Sn₄CuAuNi₂ (P3̄m1) | PET-OMat-S (machine-learned potential) | Hill shear modulus: 36.84 GPa | Young's modulus E in the Hill approximation: 97.73 GPa | elastic constant C11: 130.9 GPa | elastic constant C12: 77.82 GPa | elastic constant C13: 66.42 GPa | elastic constant C33: 162.4 GPa
ZrLa₂CaO₆ (R3) | MACE-MPA-0+D3(BJ) (machine-learned potential) | Hill shear modulus: 52.49 GPa | Young's modulus E in the Hill approximation: 135.9 GPa | elastic constant C11: 220.8 GPa | elastic constant C12: 109.8 GPa | elastic constant C13: 64.69 GPa | elastic constant C33: 129.0 GPa